Computed values

We ran GGA-PBEsol on Cd2SeTe (space group P-4m2, tetragonal) and found that its polycrystalline transverse sound velocity is 1.590 km s⁻¹ and its θD from the mean sound velocity is 169.3 K.

When PdNiCuSb (space group Pmmm, orthorhombic) is calculated with HSE, the polycrystalline transverse sound velocity is 2.043 km s⁻¹ and the θD from the mean sound velocity is 281.4 K.

We ran PET-OMat-S (machine-learned potential) on La2SbSe (space group Imma, orthorhombic) and found that its polycrystalline transverse sound velocity is 2.183 km s⁻¹ and its θD from the mean sound velocity is 228.7 K.

When Ta4WMo3 (space group C2/m) is calculated with EAM (force field), the polycrystalline transverse sound velocity is 2.478 km s⁻¹ and the θD from the mean sound velocity is 323.0 K.

We ran r²SCAN on CsMg3CdSb3 (space group Pmm2, orthorhombic) and found that its polycrystalline transverse sound velocity is 1.857 km s⁻¹ and its θD from the mean sound velocity is 192.3 K.

We ran PBEsol+SOC on orthorhombic uranium and found that its polycrystalline transverse sound velocity is 2.489 km s⁻¹ and its θD from the mean sound velocity is 304.8 K. In the lab, U (Cmcm) shows a transverse speed of sound of 1940 m/s (α) and a Debye temperature of 300 K (orthorhombic (α), 298 K, calorimetric).

When CaAgZnSi2 (space group F222) (F222 order) is calculated with SevenNet-l3i5 (machine-learned potential), the polycrystalline transverse sound velocity is 2.365 km s⁻¹ and the θD from the mean sound velocity is 297.6 K.

We ran HSE on TiNbSb (space group P4/nmm, tetragonal) and found that its polycrystalline transverse sound velocity is 3.377 km s⁻¹ and its θD from the mean sound velocity is 423.6 K.

When Fr3CuAg2As2 (space group C2/m, monoclinic) is calculated with GGA-PBEsol, the polycrystalline transverse sound velocity is 1.030 km s⁻¹ and the θD from the mean sound velocity is 108.5 K.

We ran GGA-PBEsol on NaSr2Ca2B3N6 (space group Fmmm, orthorhombic) and found that its polycrystalline transverse sound velocity is 3.675 km s⁻¹ and its θD from the mean sound velocity is 505.2 K.

We ran HSE on CaZn2O3 (space group Immm, orthorhombic) and found that its polycrystalline transverse sound velocity is 3.253 km s⁻¹ and its θD from the mean sound velocity is 479.4 K.

We ran r²SCAN on anatase-type SnO2 (space group I41/amd) and found that its polycrystalline transverse sound velocity is 3.028 km s⁻¹ and its θD from the mean sound velocity is 423.7 K. In experiments on SnO2 (P42/mnm), the Debye temperature is 570 K. In experiments on SnO2 (cassiterite, P42/mnm), the transverse speed of sound is 3.4 km/s (mean value for mineral).

We ran r²SCAN on Ta4CoFe3 (space group P4/mmm, tetragonal) and found that its polycrystalline transverse sound velocity is 2.355 km s⁻¹ and its θD from the mean sound velocity is 323.9 K.

When CaPb2Te3 (space group Immm, orthorhombic) is calculated with GGA-PBEsol, the polycrystalline transverse sound velocity is 1.860 km s⁻¹ and the θD from the mean sound velocity is 192.2 K.

When Au5NiSb (space group P4/mmm, tetragonal) (fixed Au5NiAs cell) is calculated with GGA-PBEsol (remark: doubtful), the polycrystalline transverse sound velocity is 1.470 km s⁻¹ and the θD from the mean sound velocity is 191.9 K.

When La2Pt8NiPd (space group P6/mmm, hexagonal) is calculated with MACE-MPA-0 (machine-learned potential), the polycrystalline transverse sound velocity is 2.104 km s⁻¹ and the θD from the mean sound velocity is 265.0 K.